Computed values

At the r2SCAN level, simple cubic tin shows an average QTAIM atomic volume of Sn of 28.5 Å³.
According to r2SCAN+rVV10, BaGa2Bi2 [I4/mmm] has an average QTAIM atomic volume of Ba of 28.6 Å³, an average QTAIM atomic volume of Ga of 22.7 Å³ and an average QTAIM atomic volume of Bi of 35.9 Å³.
According to r2SCAN, BaCu2Se2 [P-3m1] has an average QTAIM atomic volume of Ba of 26.1 Å³, an average QTAIM atomic volume of Cu of 15.5 Å³ and an average QTAIM atomic volume of Se of 28.2 Å³.
According to r2SCAN, Pd2IrTe2 [Ibam] has an average QTAIM atomic volume of Pd of 18.0 Å³, an average QTAIM atomic volume of Ir of 18.3 Å³ and an average QTAIM atomic volume of Te of 22.0 Å³.
At the r2SCAN level, Pd5AgP2 [Immm] shows an average QTAIM atomic volume of Pd of 16.2 Å³, an average QTAIM atomic volume of Ag of 18.6 Å³ and an average QTAIM atomic volume of P of 12.9 Å³.
According to r2SCAN+rVV10, Bi2Sb2Po3Se3 [R3m] has an average QTAIM atomic volume of Bi of 25.7 Å³, an average QTAIM atomic volume of Sb of 26.3 Å³, an average QTAIM atomic volume of Po of 40.2 Å³ and an average QTAIM atomic volume of Se of 30.9 Å³.
At the r2SCAN+U level, KCu4MgV3O13 [P2_1/m] shows an average QTAIM atomic volume of K of 18.3 Å³, an average QTAIM atomic volume of Cu of 9.7 Å³, an average QTAIM atomic volume of Mg of 4.8 Å³, an average QTAIM atomic volume of V of 7.4 Å³ and an average QTAIM atomic volume of O of 13.9 Å³.
According to r2SCAN+rVV10, Y6ZnSb2 [P-62m] has an average QTAIM atomic volume of Y of 21.1 Å³, an average QTAIM atomic volume of Zn of 36.1 Å³ and an average QTAIM atomic volume of Sb of 43.0 Å³.